DFT results

- niobium disulfide in R3m, #160: r²SCAN (remark: the magnetic order is undecided) largest atom-resolved magnetic moment 0.42 Bohr magnetons, μ_0M_s 0.08 T, Fermi-level spin polarization magnitude 43 %, energy gain of the FM state over the most stable alternative spin configuration 0.0 meV per magnetic atom
- BaSmNi2O5 in P4/mmm, #123: r²SCAN (remark: 4f moments left out) largest atom-resolved magnetic moment 1.18 Bohr magnetons, μ_0M_s 0.00 T, Fermi-level spin polarization magnitude 0.0 %, energy gain of the FM state over the most stable alternative spin configuration -159 meV per magnetic atom